formula & symmetry & case & method & isotropic hyperfine coupling constant for ⁹Be [MHz] & axial component b of the beryllium-9 hyperfine tensor (A∥ = A$_{iso}$ + 2b) [MHz] & ⁹Be quadrupole coupling constant [MHz] & Voronoi atomic spin population ρ [electrons] \\
\hline
4H-SiC & #186 & complex formed by an O interstitial and a Be atom occupying a Si lattice site (O$_\text{i}$–Be$_\text{Si}$), 4H polytype, charge -1, spin 1/2, on the quasi-cubic site of Si, about Cs symmetry, nucleus: Be with 1 O at 1.78 Å and 3 C at 1.82 to 1.92 Å, part of the defect, 2.47 Å from the atom with the most spin & DD-PBE0 on HSE06 geometries & -1.32 & -0.62 & 1.38 & 0.005 \\